crystal  space group  case  theory  remark  result
pair of neutral He and Ta atoms in vacuum  -  lowest electronic state found, head-on collision, by centre-of-mass energy  scalar-relativistic Hartree-Fock  not checked against measurements  closest-approach distance at 300 eV 0.4701 angstrom; closest-approach distance at 1000 eV 0.296 angstrom; closest-approach distance at 3000 eV 0.1822 angstrom
monoclinic zirconium oxide  -  (Si_Zr–C_O) defect complex, charge +2, at a 3-fold site of O, C1 symmetry, local vibrational mode: the highest of 2  HSE06 at r²SCAN's lattice  its lab check passed, but had no case like this  harm. freq. 1056 cm^-1
tetragonal TaMo₂B₂ (tantalum molybdenum boride)  #127  r2SCAN structure  PBEsol + Boltzmann transport with a constant mean free path  the same calculation in r2SCAN missed its lab check  weak-field ordinary Hall coefficient at 295 K with the magnetic field along the a axis -1.76 ×10⁻¹⁰ m³/C; normal Hall coefficient at 295 K in a weak magnetic field parallel to c (negative for n-type conduction) -1.91 ×10⁻¹⁰ m³/C; ordinary Hall coefficient R_0 in the weak-field limit at 295 K, averaged over directions (negative for electron-like carriers) -1.81 ×10⁻¹⁰ m³/C
L12 Al3Sc(111) / 4 atomic planes of hcp Ti(0001) / L12 Al3Sc(111) junction  -  listed from the bottom up, matched at 1:4:1 surface cells, strained by up to 1%, close-packed rows parallel, the two leads aligned  PBEsol + Landauer transport  the same calculation in r2SCAN missed its lab check on sharp joins of pure metals; an idealized interface  specific resistance (resistance × area) 4.98 fΩ m²; mean reflection coefficient for electrons 73.3 %; areal Landauer conductance 0.1474 ×10¹⁵ S/m²
the gas-phase dissociation Sn(OMe) → Sn + OCH3  -  -  CCSD(T)//ωB97X-D3(BJ)  not checked against measurements; an atom's spin-orbit lowering may be too small  BDE at 0 K 3.18 eV
an As vacancy near the interface of Al2O3 on cation-terminated In0.5Ga0.5As(001)  -  1.9 Å into the In0.5Ga0.5As from interface 2, the lower cation-terminated (001) face of In0.5Ga0.5As against Al2O3, at a site bonded to 2 Ga + 2 In  HISS  one site in one model; one charge is only metastable; includes a wider rearrangement of the stack; the defect moves or rebonds away from this site; the same calculation in HSE06 missed its lab check  E(+2/+1) − E_V, with E_V of In₀.₅Ga₀.₅As -0.06 eV
amorphous 1:1:2 indium-gallium-zinc oxide  -  In atom (neighbours O at 2.05, 2.14, 2.15, 2.16, 2.29 and 2.48 Å; nearest metal Zn at 2.98 Å), defect-free, quenched sample 5  HSE06 ΔSCF on r²SCAN geometries  not checked against measurements; a learned potential made the glass  In 3d core-level binding energy shift relative to the In average in the defect-free film -0.17 eV
AlI₃(ad) → AlI₂(ad) + I(ad) on Al/Ni-terminated NiAl(110) precovered with 12.8 × 10¹⁴ Al atoms/cm²  -  0.94 nm² cell  harmonic transition-state theory on optB88-vdW//rev-vdW-DF2  the same calculation in rev-vdW-DF2 missed its lab check on clean surfaces' barriers; may be too fast, as any rise to the separated fragments isn't counted  decadic logarithm of the forward rate coefficient in s⁻¹ at 200 °C 9.7; decadic logarithm of the forward rate coefficient in s⁻¹ at 300 °C 10.2; decadic logarithm of the forward rate coefficient in s⁻¹ at 400 °C 10.5; log10 of the reaction probability per incident gas molecule at 300 °C 0.0
tricarbonyl(1,3-cyclohexadiene)ruthenium adsorbed on bare TiN(100)  -  coverage 0.86 per nm², intact  vdW-DF2  -  length of the shortest adsorbate-to-surface C-Ti bond 2.21 angstrom
excess Ni atom in non-crystalline CaMgSi₂O₆  -  charge +1, mean over cells  PBEsol on r²SCAN geometries  not checked against measurements; a learned potential made the glass  E_m for migration 10 Å away from the lowest-energy site 1.17 eV
Si₀.₅Ge₀.₅(100) (2×1) reconstruction with one F on each atom of the dimers  -  etch step (*Ge)2(*SiF)GeF + HF(g) → (*Ge)2GeF2 + *SiHF (HF breaking the Ge-Si dimer bond), 1.22 nm² cell  transition-state theory on ωB97M-V//r²SCAN+rVV10  r2SCAN+rVV10 missed its lab check on barriers; one random arrangement of the alloy  log10 of the gas-surface reaction rate per open site in s⁻¹ at 1 Torr and 25 °C, gas phase as the initial state -18.4; log10 of the gas-surface reaction rate per open site in s⁻¹ at 1 Torr and 250 °C, gas phase as the initial state -9.1; log10 of the gas-surface reaction rate per open site in s⁻¹ at 1 Torr and 600 °C, gas phase as the initial state -4.1; log10 k (k in s⁻¹) at 25 °C, starting from the adsorbed state -15.0; log10 k (k in s⁻¹) at 250 °C, starting from the adsorbed state -2.9; log10 k (k in s⁻¹) at 600 °C, starting from the adsorbed state 3.5
one H sitting in an O vacancy of amorphous Ga-Zn oxide having Ga:Zn = 1:2  -  charge 0, with H bonded to Ga at 1.62 Å, Zn at 1.82 Å, and 2.81 Å from the nearest O  DFT-r2SCAN  a learned potential made the glass  Bader charge on H -0.44 e
the gas-phase dissociative ionization e⁻ + SiI(OMe)3 → SiI(OMe)2⁺ + OCH3 + 2 e⁻  -  -  B2GP-PLYP-D3(BJ)//ωB97X-D3(BJ)  not checked against measurements  thermochemical threshold E_th(0 K) 11.54 eV
amorphous 4:2:3 indium-gallium-zinc oxide  -  O atom (bonded to 4 In at 2.16 to 2.39 Å), defect-free, quenched sample 6  HSE06 on r²SCAN geometries  such values missed their lab check; a learned potential made the glass  nuclear quadrupole coupling constant C_Q of ¹⁷O 2.34 MHz
unsupported 8-cation-layer (011) slab cleaved from ferroelectric o-HfO₂ (Pca21)  -  polar axis c, in-plane lattice relaxed, with areas as cut, with 1 × (OH⁻ added on the positive face and H⁺ added on the negative face) per 37 Å² cell  HSE06 on r²SCAN+rVV10 geometries  not checked against measurements; sensitive to the arrangement of H  vacuum level on the side the polarization points toward minus that on the opposite side 1.18 eV
gas-phase dissociative electron attachment e⁻ + SbCl2(SMe) → SbCl(SMe)⁻ + Cl  -  -  r²SCAN-D4//ωB97X-D3(BJ)  not checked against measurements  thermochemical threshold E_th(0 K) 1.62 eV
Σ17(530)[001] STGB in bcc Ta  -  -  DFT-PBEsol  not checked against measurements  work of separation per unit area 4.13 J m-2
gaseous VHCl3  -  -  ωB97M-V//ωB97X-D3(BJ)  -  2S + 1 of the lowest-energy spin state 2
cubic YMgCu₄ intermetallic  #216  -  PBEsol + Boltzmann transport  the same calculation in r2SCAN missed its lab check  phonon-limited electrical resistivity at 295 K 13.3 μΩ-cm; phonon-limited electrical resistivity at 373 K 17.3 μΩ-cm; phonon-limited electrical resistivity at 673 K 33.7 μΩ-cm
surface reaction Ru(CH₂CHCH₂)₂_ads → Ru(CH₂CHCH₂)(CH₂CHCH)_ads + H_ads on single-crystal Ru(0001)  -  -  optB88-vdW//rev-vdW-DF2  the same calculation in rev-vdW-DF2 missed its lab check; the barrier may be far too high, as the path may not begin at the reactant's lowest pose  forward activation barrier from the adsorbed reactant 0.38 eV
wurtzite aluminium nitride  -  Taᵢ  DFT-HSE06  a lower state may be missing; this method missed its lab check on levels  emission linewidth at 300 K for hole capture by the +2 charge state 0.57 eV
gas-phase reaction ZnH(SH) → Zn + H2S  -  -  transition-state theory on ωB97M-V//PBE0-D3(BJ)  not checked against measurements; spin-contaminated  log10 of the high-pressure-limit rate constant in s⁻¹ at 200 °C -17.8; log10 of the high-pressure-limit rate constant in s⁻¹ at 300 °C -12.3; log10 of the high-pressure-limit rate constant in s⁻¹ at 400 °C -8.4
Ge  Fd-3m  slip by 1/2[1-10] on (111), in the shuffle set, under 2% compressive biaxial strain in the plane  DFT-r2SCAN  not checked against measurements  γ_us (normal and lateral relaxation) 1354 mJ/m²; fractional slip displacement at the energy maximum, with lateral as well as normal relaxation 0.5
amorphous In-Zn oxide (In:Zn = 1:5)  -  O atom (bonded to 3 Zn; to 4 Zn without the defect; 1.54 Å from the defect) at interstitial H (charge +1; as a hydroxyl; nearest metals Zn at 2.4 Å, Zn at 2.4 Å, Zn at 2.4 Å, Zn at 2.5 Å and Zn at 2.5 Å)  LAK on r²SCAN geometries  such values missed their lab check; a learned potential made the glass  nuclear quadrupole coupling constant C_Q of ¹⁷O -2.36 MHz
ZrO₂ with the monoclinic P21/c structure, In acceptors on 12.5% of the cation sublattice, O-site vacancies (3.12%) providing charge compensation  -  stress-free, one quasi-random Zr28In4O62 cell  r²SCAN+rVV10  not checked against measurements  mean optical dielectric constant 4.74
gas-phase dissociative ionization e⁻ + GeH2(iPr) → GeH(iPr) + H⁺ + 2 e⁻  -  -  ωB97M-V//ωB97X-D3(BJ)  not checked against measurements  thermochemical threshold E_th(0 K) 15.79 eV
the aqueous oxidation of the Si-Ge bond of SiH2(GeH3)-GeH3 (a cluster model of SiGe) by ClO⁻  -  3 further explicit waters, etchant at 1 mol/L, multistep oxidation  LC-ωPBE-D3(BJ)/SMD//B3LYP-D4  this method missed its lab check  free energy of the pre-reaction complex with respect to the isolated reactants at 25 °C 31.6 kJ/mol; G_rel of the 1st TS (forming Si–O bond, 25 °C, zero at separated reactants) 55.6 kJ/mol; G(adduct intermediate) − G(separated reactants) at 25 °C 56.0 kJ/mol; Gibbs energy of the second transition state relative to the separated reactants (Ge-O forms, Si-Ge breaks and O-Cl breaks, 25 °C) 85.2 kJ/mol; G(product complex) − G(separated reactants) at 25 °C -367.3 kJ/mol
CoSi2  Fm-3m  Sb on Co's site  LAK + defect scattering theory  not checked against measurements  residual resistivity increase per at.% of defects, dilute limit 6.92 μΩ cm per at.%
monoclinic InGaZnO₄ (indium gallium zinc oxide)  #10  (Vac_In–Li_Zn) defect complex, with its cations ordered, on the In site with 6 O neighbours at a mean 2.19 Å, net spin 2 μB at charge 0 and 1 μB at charge -1  DD-r²SCAN + one-dimensional multiphonon theory with HSE06 coupling  the same atoms are lower as another defect; from an extrapolated curve; such values missed their lab check badly, and real capture can be far faster  direct multiphonon-emission cross section for conduction-band electron capture at 300 K, q = 0 2.8e-18 cm²
ZrO₂ in the tetragonal P42/nmc phase with 3.12% scandium and 3.12% tantalum substitution on the cation sublattice  -  stress-free, one quasi-random Zr30ScTaO64 cell  r²SCAN+rVV10  not checked against measurements  mean optical dielectric constant 5.11
MoSi2  I4/mmm  free-standing 0.78 nm thick (001) film, 6 atomic layers, both faces Si-terminated and cut 1.29 Å above the next Mo layer, with 9.7 H atoms/nm² adsorbed in an ordered layer on the top face  PBEsol on rescaled r²SCAN geometries  -  DOS(E_F) normalised by the number of atoms in the conductor 0.811 states/(eV atom)
Si vacancy on the Si termination of I4/mmm-phase Pt₂Si(001)  -  ideal cut, lowest-energy termination  RPBE  not checked against measurements; this ideal face wouldn't be stable in equilibrium  effective formation energy for the stoichiometric composition of the bulk at 300 °C, relative to that bulk -0.33 eV